Simulation summary

- Au2 Ba1 Ge1 Se4 (C222_1, No. 20): a learned potential, harmonic, on a structure that the potential relaxed and DFT didn't minimum optical mode frequency at Γ from a machine-learning force field (MLFF, imaginary modes negative) 23 cm-1, ω_max(Γ) (MLIP, no LO-TO splitting) 287 cm-1, lowest vibrational wavenumber among modes that double the unit cell (machine-learned force field, negative when imaginary) 14 cm-1, largest imaginary phonon frequency from a machine-learning potential (given as negative, 0 if none) 0 cm-1, MLIP maximum phonon frequency 288 cm-1, first moment of the normalised phonon DOS from a machine-learned potential 131 cm-1